Simulation summary

[r2SCAN+rVV10] Cl-covered Cu(100) (5.9 Cl atoms per nm² on the terrace), etch step *CuCl + *Cl → CuCl2(g) (the Cu is an adatom, and takes Cl from the terrace), 1.01 nm² cell (remark: not checked against measurements): ΔE_rxn before desorption of the products = -0.26 eV
[PBEsol (partly with r2SCAN force constants) + T-matrix and Boltzmann transport] zinc-blende gallium(III) arsenide (F-43m), point defect Ru_{Ga}, charge +1, no free-carrier scattering, 1e20 defects/cm³ (remark: the same calculation in r2SCAN missed its lab check on dopants that give free carriers; from a small supercell, whose images affect the defect strongly): mean rate of pure mass-difference scattering of phonons by defects at 0.5 THz = 0.0029 ns⁻¹, mean rate of pure mass-difference scattering of phonons by defects at 1 THz = 0.066 ns⁻¹, mean rate of pure mass-difference scattering of phonons by defects at 1.5 THz = 0.86 ns⁻¹, mean rate of pure mass-difference scattering of phonons by defects at 2 THz = 6.9 ns⁻¹, mean rate of pure mass-difference scattering of phonons by defects at 3 THz = 5.3 ns⁻¹, mean rate of pure mass-difference scattering of phonons by defects at 4 THz = 1.4 ns⁻¹
[optB88-vdW//rev-vdW-DF2] decomposition of adsorbed Al(CH3)3 to adsorbed Al(CH3)2 and adsorbed CH3 on Al/Ir-terminated IrAl(110) (remark: the same calculation in rev-vdW-DF2 missed its lab check; the path may not begin at the reactant's pose; no saddle was found on the path): E_max(proposed path) − E(gas-phase reactant) = -1.77 eV
[r2SCAN+rVV10] tetragonal (P42/nmc) Hf0.5Zr0.5O2 with Sn on 6.25% of the cation sites, clamped to the polar phase's (111) plane at 0% biaxial strain, in its own lowest orientation, one quasi-random Hf15Zr15Sn2O64 cell (remark: not checked against measurements): pseudocubic lattice parameter, shortest axis = 5.063 angstrom, intermediate pseudocubic lattice parameter = 5.067 angstrom, length of the longest pseudocubic cell edge = 5.218 angstrom
[LAK on r2SCAN geometries] amorphous In-Ga-O with In:Ga = 2:1, In atom (bonded to 5 O; to 6 O without the defect; 2.82 Å from the defect) at interstitial H (charge +1; as a hydroxyl; nearest metals Ga at 2.5 Å, Ga at 2.6 Å, Ga at 2.6 Å, In at 2.8 Å and In at 2.9 Å) (remark: such values missed their lab check, which had only other elements; a learned potential made the glass): ¹¹⁵In quadrupole coupling C_Q (eQV_zz/h) = 265 MHz
[rev-vdW-DF2] HCN adsorbed on the (110) facet of Al3Ta with Al as the terminating layer (remark: this method missed its lab check on binding energies): ΔG_ads (harmonic approximation, 200 °C, 10 Pa) = -0.09 eV, ΔG_ads (harmonic approximation, 300 °C, 10 Pa) = 0.18 eV, ΔG_ads (harmonic approximation, 400 °C, 10 Pa) = 0.44 eV
[PBEsol (partly with r2SCAN force constants) + T-matrix and Boltzmann transport] monoclinic zirconium oxide (P21/c), point defect In_{Zr}, charge -1, no free-carrier scattering, 1e20 defects/cm³, averaged over directions (remark: the same calculation in r2SCAN missed its lab check on dopants that give free carriers; the defect's scattering is probably a little low; the host's anharmonic force constants fit less well than usual): κ_lat at 300 K with boundary scattering (L = 20 nm) = 4.89 W m⁻¹ K⁻¹, κ_lat at 300 K with boundary scattering (L = 100 nm) = 7.12 W m⁻¹ K⁻¹, κ_lat at 300 K with boundary scattering (L = 1000 nm) = 9.28 W m⁻¹ K⁻¹
[harmonic transition-state theory on r2SCAN+rVV10//rev-vdW-DF2] reaction RhCp(CO)2* + H* → Rh(CO)2* + CpH* on Rh(111) precovered with 12.7 H per nm², 1.57 nm² cell (remark: the same calculation in rev-vdW-DF2 missed its lab check on clean surfaces' barriers; the barrier may be too high, as the path starts above the reactants' lowest state; no saddle was found on the path; the slab's lower magnetic state isn't used; may be too fast, as any rise to the separated fragments isn't counted): log10 of the forward rate constant in s⁻¹ at 200 °C, per site at unit coverages = -14.9, log10 of the forward rate constant in s⁻¹ at 300 °C, per site at unit coverages = -9.6, log10 of the forward rate constant in s⁻¹ at 400 °C, per site at unit coverages = -5.8
[r2SCAN with HSE06 band edges] FeSi-type ruthenium monosilicide, point defect I_{Si} (remark: an unsure finite-size correction; spin-orbit coupling matters here, and is left out; this method missed its lab check): (3+/2+) defect level above the top of the valence band = 0.35 eV, (3+/2+) defect level below the bottom of the conduction band = 0.39 eV
[r2SCAN+rVV10] α-cristobalite SiO2(101) surface with 4.9 single silanol groups per nm², band of the antisymmetric C-H stretch of CH3 bonded to O (6 modes per cell) at the reacting site after the step O-H* + Hf(OMe)4 → O-Hf(OMe)3* + MeOH, 1.6 nm² cell (remark: such values missed their lab check in r2SCAN+rVV10; the product may have lower forms): intensity-weighted band center in the harmonic approximation = 3058 cm⁻¹, band position with Morse anharmonic correction = 2925 cm⁻¹, harmonic vibrational frequency upon H-to-D isotopic substitution = 2269 cm⁻¹
[r2SCAN meta-GGA] ditantalum nitride (P-31m), point defect Cl_{i}, Cl takes a site of N and pushes that atom out, under 1 bar of Cl2, if no compound forms (remark: not checked against measurements; the lowest interstitial has a host atom off its site, which may take a high barrier to reach): base-10 logarithm of the solid solubility of chlorine at 100 °C in atoms per matrix atom = -77.8, base-10 logarithm of the solid solubility of chlorine at 400 °C in atoms per matrix atom = -45.4, base-10 logarithm of the solid solubility of chlorine at 800 °C in atoms per matrix atom = -30.4
[PBE0-D3(BJ) on r2SCAN+rVV10 geometries] amorphous Si2N2O, reaction Si-N + HBr → Si-Br + H-N of one molecule with one Si-N bond, at one 1.72 Å bond picked for a low transition state, with the attacked Si bonded to 1 O and 3 N, and the leaving N to 3 Si at angles of 87° and 122° to the bond (remark: a learned potential made the glass; the attacked bond doesn't fully break): calculated cell bandgap at the Γ point after the reaction = 4.93 eV
[ωB97M-V/SMD//B3LYP-D4] third transition state in the aqueous cleavage of the Ga-O bond of Ga(OH)2(H2O)-OGa(OH)2(H2O) (a cluster model of Ga2O3) by oxalic acid, 3 further explicit waters, etchant at 1 mol/L, a path on which the metal first binds the new group; at this point: Ga-O breaks and H transfer: Wiberg bond order between the central Ga and the leaving O = 0.07, central Ga atomic charge (IAO) = 1.35 e, q_IAO(leaving O) = -0.85 e
[DFT (PBEsol)] Mo self-diffusion along the Σ3 (112)[1-10] symmetric tilt grain boundary in bcc Mo (remark: the same calculation in r2SCAN missed its lab check; may depend on the cell's width): minimum activation energy over directions, referenced to bulk diffusion = -0.49 eV
[a collision-limit estimate on CCSD(T)//PBE0-D3(BJ) with Lindemann falloff] gas-phase reaction SiH3CH3 → SiH2CH3 + H (remark: not checked against measurements): decadic logarithm of the maximum rate coefficient in s⁻¹ at 300 °C in 100 Pa of N2 = -18.1
[r2SCAN molecular dynamics] carbon (Fd-3m), recoil event initiated on the carbon sublattice, bonded to 4 C, 184-atom cell at 0 K, kicked along [-1 -0.52 -0.09], 43° from pointing at a bonded neighbour, on a line that passes 0.8 Å from the C atom 2.4 Å ahead: largest single-atom E_kin excluding the struck atom, following a recoil of 39.1 eV = 10.1 eV, largest single-atom E_kin excluding the struck atom, following a recoil of 42.8 eV = 12.8 eV
[transition-state theory on rev-vdW-DF2//r2SCAN+rVV10] a-Si3N4 slab terminated by NH2 (4.3 nm⁻²) and NH (4.3 nm⁻²), reaction [C5H7O2]* + RuO4 → [C5H7O2]O2RuO2* at a full inhibitor layer of acetylacetone (enol) (bound by Hacac + NH2* → C5H7O2* + NH3; 3.4 per nm²), 1.16 nm² cell, gas at 10 Pa (remark: not checked against measurements; its edge-sharing tetrahedra may be unusually reactive; one patch of a glass that a learned potential made; the slab has a lower form; with estimated vibrations): Ea(from adsorbed state, 250 °C) in the Arrhenius rate law = 0.18 eV, log10 of the forward rate constant from the adsorbed state (s⁻¹) at 250 °C = 10.1, log10 of the reverse rate constant in s⁻¹ at 250 °C = 0.3, log10 of the site-normalized forward reaction rate in s⁻¹ at 250 °C, treating the reaction as irreversible = 1.7
[PBE0-D3(BJ)/SMD//B3LYP-D4 with no outer waters] reaction of [Ru(H2O)6]³⁺ with CHN4⁻ in water to give [Ru(CH2N4)(OH)(H2O)4]²⁺ and H2O, ligand, in any protonation state: tetrazolate (remark: the same calculation in ωB97M-V/SMD missed its lab check; the method's mean absolute error on like measurements is 8.8 log units): log₁₀ K_bind (25 °C) = 21.9
[DFT (PBEsol)] a 5-atom Pt cluster on a free monolayer of MoS2, with one top S in 16 missing, lowest form found, unreacted with the surface (remark: the same calculation in r2SCAN+rVV10 missed its lab check): formation energy per atom with respect to bulk metal = 1.42 eV
[harmonic transition-state theory on optB88-vdW//rev-vdW-DF2] dissociation of CH3Cl* into CH3* and Cl* on N-terminated ε-TaN(10-11) (remark: the same calculation in rev-vdW-DF2 missed its lab check on barriers): log10 k_fwd (s⁻¹) at 200 °C = 12.5, log10 k_fwd (s⁻¹) at 300 °C = 12.7, log10 k_fwd (s⁻¹) at 400 °C = 12.9, log10 of the backward rate constant in site⁻¹ s⁻¹ at 300 °C and unit coverages = -10.4, log10 of the reactive sticking coefficient at 300 °C = 0.0
[CCSD(T)//ωB97X-D3(BJ)] DEA reaction of an isolated Ru(NH2) molecule yielding Ru⁻ and neutral NH2 (remark: not checked against measurements; an atom's spin-orbit lowering may be too small): 0 K thermochemical limit for the reaction = 1.62 eV
[PBE0-D3(BJ) on r2SCAN+rVV10 geometries] amorphous hydrogenated silicon carbonitride (a-SiCN:H) containing 39 at.% hydrogen (Si36N22C28H54 model), reaction Si-N + HBr → Si-Br + H-N of one molecule with one Si-N bond, at one 1.77 Å bond picked as typical, with the attacked Si bonded to 3 N and 1 C, and the leaving N to 3 Si at angles of 118° and 122° to the bond (remark: barely checked against measurements; the glass is a bond-switching model; probably about 0.2 eV too low, to judge by coupled cluster on molecules; the highest of 2 saddles): energy of the transition state with respect to the separated reactants (free molecule and glass) = 0.06 eV
[DFT-LDA] antiparallel bilayer of WSi2N4 on MoSi2N4 sliding from AbBcBbA BaAcAaB to AbBcBbA CbBaBbC stacking, sites lettered from the bottom, anions in capitals, strained to a common lattice (remark: not checked against measurements): in-plane lattice parameter a = 2.882 angstrom, electrostatic potential step change (top − bottom, in vacuum) = 0.4 mV, switchable 2D polarization (half the absolute change in out-of-plane dipole moment per unit area) = 0.002 pC/m, sliding barrier (out of AbBcBbA BaAcAaB stacking) = 39.79 meV per unit cell, sliding barrier per area (out of AbBcBbA BaAcAaB stacking) = 5.532 meV/Å², sliding barrier (out of AbBcBbA CbBaBbC stacking) = 0.21 meV per unit cell
[HSE06 hybrid DFT] wurtzite gallium(III) nitride, point defect Ti_{Ga}, charge 0, spin 1/2, about Cs symmetry, nucleus: N with 3 Ga at 1.93 to 1.94 Å and 1 Ti at 2.01 Å, 2.01 Å from the atom with the most spin, mean of 2 alike: ¹⁴N principal hyperfine coupling constant (smallest in magnitude) = -2.42 MHz, ¹⁴N A-tensor eigenvalue of intermediate magnitude = -3.86 MHz, ¹⁴N hyperfine A-tensor eigenvalue with the largest absolute value = -4.38 MHz, core polarisation term of the ¹⁴N isotropic HFCC = 0.38 MHz